First-principles data

- a free-standing (001) film of 6 cation layers cut from monoclinic (P21/c) ZrO2, bare: r2SCAN+rVV10 (remark: not checked against measurements; the k-mesh can miss a band edge) average ionization potential of the two surfaces 7.32 eV, Eea averaged over the two sides 3.37 eV, calculated bandgap energy (counting any surface states) 3.96 eV
- free-standing (001) slab of polar orthorhombic (Pca21) HfO2 with 4 cation layers, polar c axis, coverage of 2 H2O per 26 Å² on each face: HSE06 on r2SCAN+rVV10 geometries (remark: not checked against measurements; it may have no barrier to the lower form; sensitive to the arrangement of H; only metastable; the k-mesh can miss a band edge) ionization potential E_vac − E_VBM at the positively polarized surface 4.93 eV, ionisation energy I of the surface with negative bound charge 5.73 eV, electron affinity of the positive polar surface 0.71 eV, electron affinity E_vac − EC on the side with negative bound polarization charge 1.51 eV, calculated bandgap energy (counting any surface states) 4.22 eV